At the rVV10 level, CH₈N₄O₄Te (#2) shows an electron effective mass of 1.02 m_e. According to SCAN+rVV10, BiAsSe₃ (#11) has a volume of 27 Å³/atom. At the rVV10 level, PuRh2Si2 (I4/mmm) (+3% biaxial strain in the (100) plane) (remark: not the ground state) shows a density of states within about 0.2 eV of the Fermi level of 1.146 states/eV per atom, a spin polarisation near the Fermi level of 60.07 % and a largest spin moment on one atom of 5.054 μB. At the r2SCAN level, Fe₁₀CoPd (#12) (+1% uniaxial strain along [010]) shows a volume of 12 Å³/atom.